Computed values

PBEsol on rescaled r2SCAN geometries predicts that a free-standing 0.78 nm diameter [110] nanowire of Ag (Fm-3m) (8 atoms per repeat, 300 K, current along the wire) (remark: not checked against measurements) has a G_ball of 5.98 G₀, a ballistic Landauer conductance per cross-sectional area G/A of 0.998 ×10¹⁵ S/m², a specific ballistic conductance (G/A) divided by its bulk value of 1.08 and a conductivity relative to bulk at the same constant relaxation time of 1.03.
DFT-r2SCAN gives a free-standing 1.66 nm diameter [100] nanowire of NiSi2 (Fm-3m) (90 atoms per repeat, as Ni30Si60, 300 K, current along the wire) (remark: not checked against measurements; the k-mesh may miscount a channel) a G_ball of 9.60 G₀, a ballistic Landauer conductance per cross-sectional area G/A of 0.342 ×10¹⁵ S/m², a specific ballistic conductance (G/A) divided by its bulk value of 0.655 and a conductivity relative to bulk at the same constant relaxation time of 0.290.
PBEsol + non-self-consistent spin-orbit coupling on rescaled r2SCAN geometries gives a free-standing 0.99 nm diameter [111] nanowire of Nb (columbium) (Im-3m, cubic) (longitudinal transport at 300 K, 12 atoms per period) (remark: not checked against measurements; the relaxation wasn't fully converged; functionals differ widely on its moments) a Sharvin conductance at a Fermi-level offset of -0.2 eV of 8.51 G₀, a Sharvin conductance at a Fermi-level offset of -0.1 eV of 12.1 G₀, a Sharvin conductance at a Fermi-level offset of +0.1 eV of 9.21 G₀ and a Sharvin conductance at a Fermi-level offset of +0.2 eV of 10.4 G₀.
RPBE on rescaled r2SCAN geometries predicts that a free-standing 2.11 nm diameter [100] nanowire of Al (Fm-3m) (88 atoms per repeat, 300 K, current along the wire) (remark: not checked against measurements; the k-mesh may miscount a channel) has a Sharvin conductance at a Fermi-level offset of -0.2 eV of 49.6 G₀, a Sharvin conductance at a Fermi-level offset of -0.1 eV of 52.8 G₀, a Sharvin conductance at a Fermi-level offset of +0.1 eV of 46.5 G₀ and a Sharvin conductance at a Fermi-level offset of +0.2 eV of 45.7 G₀.
PBEsol on rescaled r2SCAN geometries predicts that a free-standing 0.92 nm diameter [100] nanowire of Cu (Fm-3m) (21 atoms per repeat, 300 K, current along the wire) (remark: not checked against measurements) has a G_ball of 10.4 G₀, a ballistic Landauer conductance per cross-sectional area G/A of 1.21 ×10¹⁵ S/m², a specific ballistic conductance (G/A) divided by its bulk value of 1.08 and a conductivity relative to bulk at the same constant relaxation time of 0.891.
RPBE on rescaled r2SCAN geometries gives a free-standing 0.57 nm diameter [110] nanowire of RuAl (ruthenium monoaluminide) (Pm-3m, cubic) (8 atoms per unit cell, composition Al4Ru4, T = 300 K, transport along the wire axis) (remark: not checked against measurements; functionals differ widely on its moments; its moments gain little, and may vanish with more k-points) a Sharvin conductance at a Fermi-level offset of -0.2 eV of 1.81 G₀, a Sharvin conductance at a Fermi-level offset of -0.1 eV of 1.55 G₀, a Sharvin conductance at a Fermi-level offset of +0.1 eV of 3.25 G₀ and a Sharvin conductance at a Fermi-level offset of +0.2 eV of 3.60 G₀.
RPBE on rescaled r2SCAN geometries predicts that a free-standing 0.79 nm diameter [001] nanowire of TiSi2 (Fddd) (with a the shortest axis and c the longest, 30 atoms per repeat, as Ti10Si20, 300 K, current along the wire) (remark: not checked against measurements; partly reconstructed from the ideal cut; gapped, so only thermal carriers conduct and the value is very unsure) has a G_ball of 0.259 G₀, a ballistic Landauer conductance per cross-sectional area G/A of 0.0399 ×10¹⁵ S/m², a specific ballistic conductance (G/A) divided by its bulk value of 0.0755 and a conductivity relative to bulk at the same constant relaxation time of 0.0128.
PBEsol on rescaled r2SCAN geometries gives a free-standing 0.6 nm diameter [100] nanowire of CuAl2 (copper dialuminide) (I4/mcm, tetragonal) (12 atoms per unit cell, composition Al8Cu4, T = 300 K, transport along the wire axis) (remark: not checked against measurements; partly reconstructed from the ideal cut) a G_ball of 3.62 G₀, a ballistic Landauer conductance per cross-sectional area G/A of 0.970 ×10¹⁵ S/m², a specific ballistic conductance (G/A) divided by its bulk value of 1.02 and a conductivity relative to bulk at the same constant relaxation time of 0.645.
RPBE on rescaled r2SCAN geometries gives a free-standing 0.48 nm diameter [100] nanowire of PtAl (P213, cubic) (6 atoms per unit cell, composition Al3Pt3, T = 300 K, transport along the wire axis) (remark: not checked against measurements; partly reconstructed from the ideal cut) a Sharvin conductance at a Fermi-level offset of -0.2 eV of 2.90 G₀, a Sharvin conductance at a Fermi-level offset of -0.1 eV of 2.99 G₀, a Sharvin conductance at a Fermi-level offset of +0.1 eV of 3.05 G₀ and a Sharvin conductance at a Fermi-level offset of +0.2 eV of 3.74 G₀.
PBEsol + non-self-consistent spin-orbit coupling on rescaled r2SCAN geometries predicts that a free-standing 0.75 nm diameter [111] nanowire of Ta (Im-3m) (7 atoms per repeat, 300 K, current along the wire) (remark: not checked against measurements; functionals differ widely on its moments) has a G_ball of 8.73 G₀, a ballistic Landauer conductance per cross-sectional area G/A of 1.55 ×10¹⁵ S/m², a specific ballistic conductance (G/A) divided by its bulk value of 0.856 and a conductivity relative to bulk at the same constant relaxation time of 0.515.
r2SCAN on rescaled PBEsol geometries predicts that a free-standing 1.31 nm diameter [110] nanowire of CoAl (cobalt monoaluminide) (Pm-3m, cubic) (48 atoms per unit cell, composition Al24Co24, T = 300 K, transport along the wire axis) (remark: not checked against measurements; the k-mesh may miscount a channel) has a Sharvin conductance at a Fermi-level offset of -0.2 eV of 8.52 G₀, a Sharvin conductance at a Fermi-level offset of -0.1 eV of 7.65 G₀, a Sharvin conductance at a Fermi-level offset of +0.1 eV of 7.92 G₀ and a Sharvin conductance at a Fermi-level offset of +0.2 eV of 6.50 G₀.
r2SCAN on rescaled PBEsol geometries gives a free-standing 1.01 nm diameter [100] nanowire of Pt (platinum) (Fm-3m, cubic) (longitudinal transport at 300 K, 21 atoms per period) (remark: not checked against measurements) a G_ball of 11.9 G₀, a ballistic Landauer conductance per cross-sectional area G/A of 1.13 ×10¹⁵ S/m², a specific ballistic conductance (G/A) divided by its bulk value of 0.548 and a conductivity relative to bulk at the same constant relaxation time of 0.323.
DFT-r2SCAN gives a free-standing 0.48 nm diameter [0001] nanowire of VSi2 (vanadium disilicide) (P6222, hexagonal) (9 atoms per unit cell, composition V3Si6, T = 300 K, transport along the wire axis) (remark: not checked against measurements; partly reconstructed from the ideal cut; magnetic here, unlike the bulk, perhaps spuriously; functionals differ widely on its moments; a lower magnetic state may have been missed) a Sharvin conductance at a Fermi-level offset of -0.2 eV of 1.40 G₀, a Sharvin conductance at a Fermi-level offset of -0.1 eV of 1.08 G₀, a Sharvin conductance at a Fermi-level offset of +0.1 eV of 1.40 G₀ and a Sharvin conductance at a Fermi-level offset of +0.2 eV of 1.12 G₀.
DFT-r2SCAN predicts that a free-standing 0.6 nm diameter [110] nanowire of W (wolfram) (Im-3m, cubic) (longitudinal transport at 300 K, 8 atoms per period) (remark: not checked against measurements; magnetic here, unlike the bulk, perhaps spuriously) has a Sharvin conductance at a Fermi-level offset of -0.2 eV of 4.36 G₀, a Sharvin conductance at a Fermi-level offset of -0.1 eV of 4.60 G₀, a Sharvin conductance at a Fermi-level offset of +0.1 eV of 2.28 G₀ and a Sharvin conductance at a Fermi-level offset of +0.2 eV of 2.32 G₀.
DFT-r2SCAN gives a free-standing 0.43 nm diameter [100] nanowire of Ru2Si (Pnma, orthorhombic) (6 atoms per unit cell, composition Ru4Si2, T = 300 K, transport along the wire axis) (remark: not checked against measurements; magnetic here, unlike the bulk, perhaps spuriously) a G_ball of 1.46 G₀, a ballistic Landauer conductance per cross-sectional area G/A of 0.764 ×10¹⁵ S/m², a specific ballistic conductance (G/A) divided by its bulk value of 1.52, a conductivity relative to bulk at the same constant relaxation time of 3.28 and a percentage of ballistic conductance carried by majority-spin electrons of 66 %.
PBEsol + non-self-consistent spin-orbit coupling on rescaled r2SCAN geometries gives a free-standing 0.48 nm diameter [110] nanowire of WSi2 (I4/mmm) (6 atoms per repeat, as W2Si4, 300 K, current along the wire) (remark: not checked against measurements; partly reconstructed from the ideal cut; run without spin, though it may be magnetic) a Sharvin conductance at a Fermi-level offset of -0.2 eV of 2.22 G₀, a Sharvin conductance at a Fermi-level offset of -0.1 eV of 1.99 G₀, a Sharvin conductance at a Fermi-level offset of +0.1 eV of 1.11 G₀ and a Sharvin conductance at a Fermi-level offset of +0.2 eV of 2.74 G₀.
RPBE on rescaled r2SCAN geometries predicts that a free-standing 0.42 nm diameter [110] nanowire of CoSi (cobalt monosilicide) (P213, cubic) (8 atoms per unit cell, composition Co4Si4, T = 300 K, transport along the wire axis) (remark: not checked against measurements; partly reconstructed from the ideal cut; gapped, so only thermal carriers conduct and the value is very unsure; another spin state competes) has a G_ball of 0.103 G₀, a ballistic Landauer conductance per cross-sectional area G/A of 0.0567 ×10¹⁵ S/m², a specific ballistic conductance (G/A) divided by its bulk value of 0.751 and a conductivity relative to bulk at the same constant relaxation time of 0.334.
DFT-r2SCAN predicts that a free-standing 0.55 nm diameter [110] nanowire of RuSi (ruthenium monosilicide) (Pm-3m, cubic) (8 atoms per unit cell, composition Ru4Si4, T = 300 K, transport along the wire axis) (remark: not checked against measurements; magnetic here, unlike the bulk, perhaps spuriously) has a Sharvin conductance at a Fermi-level offset of -0.2 eV of 3.75 G₀, a Sharvin conductance at a Fermi-level offset of -0.1 eV of 3.17 G₀, a Sharvin conductance at a Fermi-level offset of +0.1 eV of 2.12 G₀ and a Sharvin conductance at a Fermi-level offset of +0.2 eV of 3.48 G₀.
DFT-r2SCAN gives a free-standing 0.47 nm diameter [001] nanowire of RhSi (Pnma) (8 atoms per repeat, as Rh4Si4, 300 K, current along the wire) (remark: not checked against measurements; partly reconstructed from the ideal cut) a Sharvin conductance at a Fermi-level offset of -0.2 eV of 1.75 G₀, a Sharvin conductance at a Fermi-level offset of -0.1 eV of 0.286 G₀, a Sharvin conductance at a Fermi-level offset of +0.1 eV of 0.304 G₀ and a Sharvin conductance at a Fermi-level offset of +0.2 eV of 1.73 G₀.
PBEsol + non-self-consistent spin-orbit coupling on rescaled r2SCAN geometries gives a free-standing 0.84 nm diameter [100] nanowire of Ir (Fm-3m) (15 atoms per repeat, 300 K, current along the wire) (remark: not checked against measurements; the relaxation wasn't fully converged; functionals differ widely on its moments) a G_ball of 5.25 G₀, a ballistic Landauer conductance per cross-sectional area G/A of 0.738 ×10¹⁵ S/m², a specific ballistic conductance (G/A) divided by its bulk value of 0.379 and a conductivity relative to bulk at the same constant relaxation time of 0.0813.
DFT-PBEsol predicts that a free-standing 0.86 nm diameter [10-10] nanowire of Co (cobalt metal) (P63/mmc, hexagonal) (longitudinal transport at 300 K, 24 atoms per period) (remark: not checked against measurements; a lower magnetic state may have been missed) has a G_ball of 7.44 G₀, a ballistic Landauer conductance per cross-sectional area G/A of 0.988 ×10¹⁵ S/m², a specific ballistic conductance (G/A) divided by its bulk value of 0.909, a conductivity relative to bulk at the same constant relaxation time of 0.843 and a percentage of ballistic conductance carried by majority-spin electrons of 53 %.
RPBE on rescaled r2SCAN geometries predicts that a free-standing 0.57 nm diameter [100] nanowire of Mo2N (dimolybdenum nitride) (I41/amd, tetragonal) (9 atoms per unit cell, composition Mo6N3, T = 300 K, transport along the wire axis) (remark: not checked against measurements; partly reconstructed from the ideal cut) has a Sharvin conductance at a Fermi-level offset of -0.2 eV of 1.73 G₀, a Sharvin conductance at a Fermi-level offset of -0.1 eV of 0.643 G₀, a Sharvin conductance at a Fermi-level offset of +0.1 eV of 0.742 G₀ and a Sharvin conductance at a Fermi-level offset of +0.2 eV of 1.73 G₀.
PBEsol on rescaled r2SCAN geometries predicts that a free-standing 0.46 nm diameter [100] nanowire of Al3Sc (scandium trialuminide) (Pm-3m, cubic) (4 atoms per unit cell, composition Al3Sc, T = 300 K, transport along the wire axis) (remark: not checked against measurements) has a G_ball of 3.06 G₀, a ballistic Landauer conductance per cross-sectional area G/A of 1.43 ×10¹⁵ S/m², a specific ballistic conductance (G/A) divided by its bulk value of 2.45, a conductivity relative to bulk at the same constant relaxation time of 1.06 and a percentage of ballistic conductance carried by majority-spin electrons of 53 %.
DFT-r2SCAN gives a free-standing 0.61 nm diameter [110] nanowire of NbAs (niobium monoarsenide) (I41md, tetragonal) (8 atoms per unit cell, composition Nb4As4, T = 300 K, transport along the wire axis) (remark: not checked against measurements; partly reconstructed from the ideal cut) a Sharvin conductance at a Fermi-level offset of -0.2 eV of 2.98 G₀, a Sharvin conductance at a Fermi-level offset of -0.1 eV of 3.00 G₀, a Sharvin conductance at a Fermi-level offset of +0.1 eV of 3.00 G₀ and a Sharvin conductance at a Fermi-level offset of +0.2 eV of 3.00 G₀.
DFT-r2SCAN gives a free-standing 0.42 nm diameter [111] nanowire of Mo3Si (Pm-3n) (8 atoms per repeat, as Mo6Si2, 300 K, current along the wire) (remark: not checked against measurements; partly reconstructed from the ideal cut; gapped, so only thermal carriers conduct and the value is very unsure) a G_ball of 0.000 G₀, a ballistic Landauer conductance per cross-sectional area G/A of 0.000 ×10¹⁵ S/m², a specific ballistic conductance (G/A) divided by its bulk value of 0.000 and a conductivity relative to bulk at the same constant relaxation time of 0.000.
PBEsol + non-self-consistent spin-orbit coupling on rescaled r2SCAN geometries predicts that a free-standing 0.61 nm diameter [100] nanowire of NbP (niobium monophosphide) (I41md, tetragonal) (6 atoms per unit cell, composition Nb3P3, T = 300 K, transport along the wire axis) (remark: not checked against measurements) has a Sharvin conductance at a Fermi-level offset of -0.2 eV of 4.99 G₀, a Sharvin conductance at a Fermi-level offset of -0.1 eV of 4.84 G₀, a Sharvin conductance at a Fermi-level offset of +0.1 eV of 4.99 G₀ and a Sharvin conductance at a Fermi-level offset of +0.2 eV of 4.69 G₀.
RPBE on rescaled r2SCAN geometries gives a free-standing 0.43 nm diameter [111] nanowire of Rh (elemental rhodium) (Fm-3m, cubic) (longitudinal transport at 300 K, 7 atoms per period) (remark: not checked against measurements; functionals differ widely on its moments; another spin state competes) a G_ball of 2.76 G₀, a ballistic Landauer conductance per cross-sectional area G/A of 1.42 ×10¹⁵ S/m², a specific ballistic conductance (G/A) divided by its bulk value of 0.659, a conductivity relative to bulk at the same constant relaxation time of 0.273 and a percentage of ballistic conductance carried by majority-spin electrons of 45 %.
DFT-r2SCAN gives a free-standing 0.8 nm diameter [010] nanowire of NiSi (Pnma) (14 atoms per repeat, as Ni7Si7, 300 K, current along the wire) (remark: not checked against measurements; partly reconstructed from the ideal cut; magnetic here, unlike the bulk, perhaps spuriously; functionals differ widely on its moments; its moments gain little, and may vanish with more k-points) a G_ball of 3.74 G₀, a ballistic Landauer conductance per cross-sectional area G/A of 0.580 ×10¹⁵ S/m², a specific ballistic conductance (G/A) divided by its bulk value of 1.02, a conductivity relative to bulk at the same constant relaxation time of 0.683 and a percentage of ballistic conductance carried by majority-spin electrons of 56 %.
PBEsol + non-self-consistent spin-orbit coupling on rescaled r2SCAN geometries predicts that a free-standing 1.18 nm diameter [111] nanowire of Mo (molybdenum) (Im-3m, cubic) (longitudinal transport at 300 K, 19 atoms per period) (remark: not checked against measurements) has a G_ball of 18.9 G₀, a ballistic Landauer conductance per cross-sectional area G/A of 1.36 ×10¹⁵ S/m², a specific ballistic conductance (G/A) divided by its bulk value of 1.07 and a conductivity relative to bulk at the same constant relaxation time of 0.681.
PBEsol on rescaled r2SCAN geometries gives a free-standing 0.58 nm diameter [2-1-10] nanowire of Pd2Si (dipalladium silicide) (P-62m, hexagonal) (12 atoms per unit cell, composition Pd8Si4, T = 300 K, transport along the wire axis) (remark: not checked against measurements; partly reconstructed from the ideal cut; gapped, so only thermal carriers conduct and the value is very unsure) a G_ball of 1.23 G₀, a ballistic Landauer conductance per cross-sectional area G/A of 0.369 ×10¹⁵ S/m², a specific ballistic conductance (G/A) divided by its bulk value of 1.05 and a conductivity relative to bulk at the same constant relaxation time of 0.449.
DFT-r2SCAN gives a free-standing 0.49 nm diameter [0001] nanowire of Ru (elemental ruthenium) (P63/mmc, hexagonal) (longitudinal transport at 300 K, 6 atoms per period) (remark: not checked against measurements; magnetic here, unlike the bulk, perhaps spuriously) a G_ball of 3.89 G₀, a ballistic Landauer conductance per cross-sectional area G/A of 1.58 ×10¹⁵ S/m², a specific ballistic conductance (G/A) divided by its bulk value of 0.942, a conductivity relative to bulk at the same constant relaxation time of 0.718 and a percentage of ballistic conductance carried by majority-spin electrons of 38 %.
PBEsol on rescaled r2SCAN geometries gives a free-standing 0.81 nm diameter [2-1-10] nanowire of Os (P63/mmc) (10 atoms per repeat, 300 K, current along the wire) (remark: not checked against measurements; functionals differ widely on its moments; its moments gain little, and may vanish with more k-points) a G_ball of 10.4 G₀, a ballistic Landauer conductance per cross-sectional area G/A of 1.58 ×10¹⁵ S/m², a specific ballistic conductance (G/A) divided by its bulk value of 1.33 and a conductivity relative to bulk at the same constant relaxation time of 0.661.